DFT results

- Pd7Ni2Ca3 (R-3m, no. 166): r2SCAN shortest Ni–Pd bond length 2.52 Å, nearest-neighbour Pd–Pd distance 2.67 Å, shortest Ca–Pd bond length 3.09 Å, shortest Ca–Ni bond length 3.10 Å
- PtNi3Sc2Si4 (P-4m2, no. 115): r2SCAN shortest Ni–Si bond length 2.20 Å, shortest Pt–Si bond length 2.38 Å, shortest Sc–Si bond length 2.92 Å
- Zr3P (Pnma, no. 62): r2SCAN shortest Zr–P bond length 2.69 Å
- Sn2Au3Ag (Cmcm, no. 63): r2SCAN shortest Au–Sn bond length 2.79 Å, shortest Ag–Au bond length 2.84 Å
- UIn2NaCl6 (R3, no. 146): r2SCAN+U shortest U–Cl bond length 2.76 Å, shortest Na–Cl bond length 2.77 Å, shortest In–Cl bond length 3.14 Å
- Ba2Pt4CuGe3 (P-4m2): r2SCAN shortest Pt–Ge bond length 2.56 Å, shortest Pt–Cu bond length 2.58 Å, shortest Ba–Cu bond length 3.35 Å
- Al11Co4 (P-1, no. 2): r2SCAN shortest Co–Al bond length 2.29 Å
- Nb3IrS8 (C2/m, no. 12): r2SCAN+rVV10 shortest Ir–S bond length 2.42 Å, shortest Nb–S bond length 2.46 Å
- Na2B2S7 (C2/c, no. 15): r2SCAN shortest B–S bond length 1.90 Å, shortest Na–S bond length 2.93 Å
- MgTa2Ru5B2 (P4/mbm): r2SCAN shortest Ru–B bond length 2.16 Å, shortest Ta–B bond length 2.58 Å, shortest Mg–Ru bond length 2.60 Å
- Ru12La2Si7 (P-6, no. 174): r2SCAN shortest Ru–Si bond length 2.27 Å, shortest La–Si bond length 3.14 Å
- Pt3YSi (I4mm, no. 107): r2SCAN shortest Pt–Si bond length 2.26 Å, shortest Y–Pt bond length 2.97 Å
- Ag4RuLa5 (P4/mmm, no. 123): r2SCAN shortest La–Ru bond length 3.10 Å, shortest La–Ag bond length 3.27 Å
- InZnPtBa (R3m, no. 160): r2SCAN shortest Pt–Zn bond length 2.60 Å, shortest Pt–In bond length 2.82 Å, shortest Ba–In bond length 3.50 Å
- BaCa2Bi2 (P-3m1): r2SCAN+rVV10 shortest Ca–Bi bond length 3.18 Å, shortest Ba–Bi bond length 3.68 Å
- Cd2Th (P6/mmm, no. 191): r2SCAN nearest-neighbour Cd–Cd distance 2.93 Å, shortest Th–Cd bond length 3.39 Å
- AlCo2B2 (P4/mbm, no. 127): r2SCAN nearest-neighbour B–B distance 1.79 Å, shortest Co–B bond length 2.15 Å, shortest Al–B bond length 2.31 Å
- Zn3W4Zr2C3 (C2/c, no. 15): r2SCAN shortest W–C bond length 2.06 Å, shortest Zr–C bond length 2.33 Å, nearest-neighbour Zn–Zn distance 2.67 Å
- vacancy-ordered double perovskite Cs2TeI6: r2SCAN+rVV10 shortest Te–I bond length 2.94 Å, shortest Cs–I bond length 4.13 Å
- ErCoC6N6 (P63/mmc, no. 194): r2SCAN shortest C–N bond length 1.16 Å, shortest Co–C bond length 1.87 Å, shortest Er–N bond length 2.32 Å
- AuCoTa2 (P4mm, no. 99): r2SCAN shortest Ta–Co bond length 2.59 Å, shortest Co–Au bond length 2.75 Å, shortest Ta–Au bond length 2.77 Å
- PaCs2Br2Cl4 (C2/m, no. 12): r2SCAN+rVV10 shortest Pa–Cl bond length 2.64 Å, shortest Pa–Br bond length 2.81 Å, shortest Cs–Cl bond length 3.66 Å
- BiGaMg (F-43m, no. 216): r2SCAN+rVV10 shortest Mg–Bi bond length 2.95 Å, shortest Mg–Ga bond length 2.95 Å
- Mg2K2CsF7 (I4/mmm, no. 139): r2SCAN shortest Mg–F bond length 1.97 Å, shortest K–F bond length 2.61 Å, shortest Cs–F bond length 2.88 Å